When the carbon-carbon pair (C$_\text{i}$–C$_\text{i}$) in diamond cubic silicon (charge -1, spin 1/2, about Cs symmetry, nucleus: Si with 4 Si at 2.32 to 2.36 Å, 3.43 Å from the atom with the most spin, mean of 2 alike) is calculated with hybrid DFT (HSE06) (remark: the isotropic part lacks core polarization), the ²⁹Si principal hyperfine coupling constant (smallest in magnitude) is -25.4 MHz, the ²⁹Si principal hyperfine coupling constant (intermediate in magnitude) is -26.0 MHz and the ²⁹Si principal hyperfine coupling constant of largest magnitude is -37.5 MHz.